Within HSE06, ordered PbSi0.25Ge0.75 (Pmm2, No. 25) is found to have a calculated band gap of 0.0 eV.